Calculated properties

Formula  Symmetry  Theory  Remark  Formation enthalpy [eV per atom]
AuYSi  Pnma  mBEEF  doubtful: it includes the strain energy of another functional's geometry  -0.91
ordered Mg0.5Zn0.5O  Pmma  vdW-DF2  doubtful: it includes the strain energy of another functional's geometry  -2.29
B2 TlLa  -  PET-OMAD-S (machine-learned potential)  -  -0.45
In4Sc4Lu3YO2  Amm2  PBEsol  doubtful: it relaxed to a cell whose proportions differ from the given one's by over 8%  -1.22
Zn2Cd3Te4Se  Cm  r²SCAN+D3(BJ)-ATM  -  -0.56
In3NP2  Imm2  PET-MAD-S 1.6+D3(BJ) (machine-learned potential)  -  -0.21
CdCs2Te2  Ibam  r2SCAN  -  -1.10
Zn2MoTi3  Cmmm  AM05  -  -0.20
Y4In3GaAl8  I4/mmm  MACE-MPA-0 (machine-learned potential)  -  -0.40
Y4CaBaO8  F-43m  SevenNet-0 (machine-learned potential)  -  -3.32
BaCaCoN2  C2/m  MS1  doubtful: it includes the strain energy of another functional's geometry  -0.50
Al3NiPt2Hf3  P-62m  r2SCAN  -  -0.97